Computed values

gold monobromide (AuBr), isolated sheet
functional: HSE06
electron affinity χ: 5.36 eV

TiFe₁₅Al₄ (P4/mmm)
functional: PBE
net magnetization: 1.64 μB per atom

cubic perovskite NiAgF3 (Pm-3m)
functional: r2SCAN
remark: doubtful
Hill-averaged Poisson ratio: 0.379
longitudinal acoustic velocity (polycrystalline average): 4.906 km s⁻¹
polycrystalline shear wave velocity: 2.169 km s⁻¹
Debye characteristic temperature from elastic data: 319.4 K

Cu (Fm-3m), +3% biaxial strain in the (110) plane
functional: PET-OMAD-S (machine-learned potential)
strain-induced change in total energy: 15.72 meV/atom
mean in-plane normal stress in the tension-positive convention: 7.210 GPa

silver sulphide (Ag₂S) (Pn3̄m)
functional: r2SCAN
direction-averaged hole mass mh (harmonic mean): 0.633 m0
single-crystal elastic constant C11: 50.66 GPa
single-crystal elastic constant C12: 50.74 GPa
single-crystal elastic constant C44: -1.00 GPa
experiment: Ag2S (β): hole mass 0.23 m_e

Ca3SiO (Imma), +2% biaxial strain in the (001) plane, other dimensions held
functional: PBE
strain-induced change in total energy: 7.001 meV/atom
mean in-plane normal stress in the tension-positive convention: 2.667 GPa

LaNi2GaSi (I4mm)
functional: PBEsol
DOS near EF (about ±0.2 eV): 0.928 states/eV per atom

CoNi₃Si₈ (Pm3̄m), (001)-plane biaxial strain: +0.5%
functional: r2SCAN
remark: doubtful
DOS near EF (about ±0.4 eV): 0.141 states/eV per atom